Simulation summary

formula; symmetry; system; functional; remark; result
NbTi2Si6; C222, no. 21; H_i^0, supercell size: 36 atoms; GGA-PBEsol; -; DOS within ~0.4 eV of E_F 0.300 states/eV per atom
SnKFBr2; P21/m, no. 11; 2D sheet, thickness 1 layer; SCAN; -; IP 6.18 eV
Mo3S3SeTe2; Cm, no. 8; 2D sheet, thickness 1 layer; r2SCAN+D3(BJ); -; electron effective mass m* 0.52 m₀
InAg2Zr; P4mm, no. 99; (110) facet, film 9.0 angstroms in thickness; MS-PBEl; doubtful: it includes the strain energy of another functional's geometry; specific surface energy 1.11 J m-2
LaY5Bi6; C2/m; Te substituting for Bi (site 2 of 2), 1 in 18; HSE; doubtful; DOS within ~0.4 eV of E_F 0.142 states/eV per atom
Co7V3; C2/m, no. 12; (100) facet, film 18.6 angstroms in thickness; r²SCAN; doubtful: the cells may be in different spin or electronic states, so their differences needn't come from the stated change; work function Φ 4.00 eV
PtCoLa2Ge4; Amm2, no. 38; (010) facet, film 10.7 angstroms in thickness; HSE; -; calculated energy band gap 0.00 eV
Sn14SiC; I-42m, no. 121; -; PET-OMat-S (machine-learned potential); -; volume 32.4 Å3/atom
Ag6AuPd; P-6m2, no. 187; Au_Ag^0 (site 1 of 2), supercell size: 24 atoms; r2SCAN+SOC; -; DOS within ~0.4 eV of E_F 0.272 states/eV per atom
NiRh3; Fmmm, no. 69; -; PBEsol+DMFT; -; "largest paramagnetic-state d-shell local moment at long times 0.282 μ_B; maximum equal-time d-shell moment 1.304 μ_B; quasiparticle mass enhancement factor m*/m_b 1.481"
SnVO4; Cmmm, no. 65; -; r2SCAN+rVV10; -; calculated energy band gap 0.60 eV
D0c AlPt3; -; -; LAK; -; DOS within ~0.4 eV of E_F 0.478 states/eV per atom